Rb2AgInF6 (Fm-3m): calculated and measured properties

Lattice constant a. In the lab it is 8.897 Å (cubic elpasolite). Calculations give 8.919 Å with DFT-r2SCAN, 9.014 Å with DFT-HSE06 and 8.899 Å with DFT-PBEsol.